Calculated properties

## AgO (silver oxide) [P21/c]
r2SCAN results
net magnetic moment: 0.00 μB/atom